First-principles data

monoclinic sodium lanthanum sulfide (P2/m, #10) / r2SCAN / formation energy E$_{f}$ of the most favorable swap defect between two different elements 0.10 eV
Heusler Co$_{2}$HfSn / r2SCAN / formation energy E$_{f}$ of the most favorable swap defect between two different elements 2.53 eV